Calculated properties

DFT-HSE06 run on CaPtPdGa2 (P4/nmm) (remark: doubtful: it includes the strain energy of another functional's geometry) finished: heat of formation = -0.93 eV/atom
DFT-r2SCAN run on TaVGe (Pnma) finished: heat of formation = -0.47 eV/atom
rSCAN run on W4MoC5 (P-6m2) finished: heat of formation = -0.25 eV/atom
DFT-PBEsol run on Fe12ZnInGe2 (I4/mmm) finished: heat of formation = -0.02 eV/atom